First-principles data

* CrNi2PtN (P4/mmm): hybrid DFT (HSE06) (remark: doubtful: the cell and its end members may not have kept one structure) Ni3PtN–Cr3PtN mixing energy (Pm-3m endmembers as reference) -398.0 meV/atom